When Mg2Co3Pt3C2 in P-4m2 is calculated with LAK, the electronic density of states near the Fermi level (within about 0.2 eV) is 0.282 states/eV per atom, the spin polarisation of the electronic states near the Fermi level is -24.53 % and the largest atomic spin magnetic moment is 1.883 μ_B.